Simulation summary

Ta4AlC3 MAX phase, cadmium replacing aluminum, 16.7% Cd | HSE06 hybrid DFT | density of states within about 0.4 eV of the Fermi level: 0.238 states/eV per atom
TiPtAu intermetallic in I4mm, No. 107, neutral titanium antisite on the gold site, 27-atom cell | HSE06 hybrid DFT | density of states within about 0.4 eV of the Fermi level: 0.477 states/eV per atom
V4WSn intermetallic in Cmmm, No. 65 | r2SCAN meta-GGA | density of states within about 0.4 eV of the Fermi level: 0.852 states/eV per atom | energy of mixing from V5Sn and W5Sn in the Cmmm structure: 63.76 meV/atom
Ni2AuIn2 intermetallic in P4/mbm, No. 127 | HSE06 hybrid DFT | density of states within about 0.4 eV of the Fermi level: 0.343 states/eV per atom
Ta2Nb4C3N3 in P-3m1, No. 164 | r2SCAN meta-GGA | density of states within about 0.4 eV of the Fermi level: 0.302 states/eV per atom
AsP in P2_1/m, No. 11, lead replacing arsenic, 1 in 16 | PBEsol+D3(BJ) | density of states within about 0.4 eV of the Fermi level: 0.158 states/eV per atom
W2Ir5Pt in Amm2, neutral W vacancy (site 2 of 2), 32-atom cell | r²SCAN-L | density of states within about 0.4 eV of the Fermi level: 0.599 states/eV per atom
Ti4ZnInN2 (titanium zinc indium nitride) in P-6m2, No. 187, neutral interstitial titanium, 32-atom cell | OFR2 | density of states within about 0.4 eV of the Fermi level: 0.531 states/eV per atom
MgTi5 intermetallic in P-6m2, No. 187 | vdW-DF3-opt2 | density of states within about 0.4 eV of the Fermi level: 1.248 states/eV per atom
MgRuNiGa intermetallic in F-43m, No. 216, neutral nickel antisite on the ruthenium site, 32-atom cell | r²SCAN+rVV10 | density of states within about 0.4 eV of the Fermi level: 0.376 states/eV per atom
Nb13Au3 in Amm2, neutral Au vacancy (next to 3 Au and 11 Nb), 32-atom cell | HSE06 hybrid DFT | density of states within about 0.4 eV of the Fermi level: 0.720 states/eV per atom
Sn2GeSi9 in P3m1, No. 156 | LAK | density of states within about 0.4 eV of the Fermi level: 0.064 states/eV per atom
RhAu2Bi4 intermetallic in C2/m, No. 12, neutral missing bismuth atom (site 1 of 3), 28-atom cell | DFT (PBEsol) | density of states within about 0.4 eV of the Fermi level: 0.522 states/eV per atom
YAl6 intermetallic in P4/nbm, No. 125, lanthanum replacing yttrium, 1 in 4 | DFT (PBEsol) | density of states within about 0.4 eV of the Fermi level: 0.293 states/eV per atom
Ti2Pt9Ge (titanium platinum germanide) in P4/mmm, No. 123, neutral missing platinum atom (site 1 of 4), 24-atom cell | MGGAC (remark: doubtful: the average over energy may be far from the value at the Fermi level itself, and can even change the other way) | density of states within about 0.4 eV of the Fermi level: 0.458 states/eV per atom
TaNb6C3N4 in Cm, No. 8, chlorine replacing nitrogen (site 4 of 4), 1 in 12 | HSE06 hybrid DFT | density of states within about 0.4 eV of the Fermi level: 0.355 states/eV per atom
Ir2Si (iridium silicide) in Pnma, No. 62 | TASK | density of states within about 0.4 eV of the Fermi level: 0.422 states/eV per atom
Sc4PtPd2Zn intermetallic in R-3m, No. 166 | HSE06 hybrid DFT | density of states within about 0.4 eV of the Fermi level: 0.512 states/eV per atom
SrCa3Ag4 in Pmm2 | r2SCAN meta-GGA | density of states within about 0.4 eV of the Fermi level: 0.533 states/eV per atom
YCo2Ni2Sn6 in Fmm2 | MS-PBEl | density of states within about 0.4 eV of the Fermi level: 0.550 states/eV per atom
AgMnSnSe4 in Imma, Ni substituting for Ag, 1 in 4 | r2SCAN meta-GGA | density of states within about 0.4 eV of the Fermi level: 0.349 states/eV per atom | spin polarisation near the Fermi level: 40.52 % | net spin moment of the cell: 17.58 μB | largest spin moment on one atom: 4.178 μB
BaCu2Al intermetallic in C2/m, No. 12 | HSE06 hybrid DFT (remark: doubtful) | density of states within about 0.4 eV of the Fermi level: 0.508 states/eV per atom
BaPt2Al2 intermetallic in P4/nmm, No. 129, neutral interstitial platinum, 30-atom cell | optB88-vdW | density of states within about 0.4 eV of the Fermi level: 0.507 states/eV per atom
AgAuSn intermetallic in F-43m, No. 216, neutral interstitial tin, 24-atom cell | AM05 | density of states within about 0.4 eV of the Fermi level: 0.338 states/eV per atom